DFT results

At the r2SCAN+rVV10 level, a ferroelectric o-phase (Pca21) Hf$_{0.5}$Zr$_{0.5}$O$_2$ (001) layer between two grounded W (110) contacts (8 cation planes thick, ordered alloy, bcc W strained to fit the film, abrupt single-domain model, polarization counted from cubic fluorite, polarized from bottom to top, with one added H atom in the top electrode, one per 79 Å², neutral cell, planes counted from the interface that the polarization points away from) (remark: not checked against measurements) shows an out-of-plane polar cation–anion displacement in cation layer 2 of 0.29 Å, an out-of-plane polar cation–anion displacement in cation layer 3 of 0.31 Å, an out-of-plane polar cation–anion displacement in cation layer 4 of 0.31 Å, an out-of-plane polar cation–anion displacement in cation layer 5 of 0.31 Å, an out-of-plane polar cation–anion displacement in cation layer 6 of 0.32 Å and an out-of-plane polar cation–anion displacement in cation layer 7 of 0.32 Å.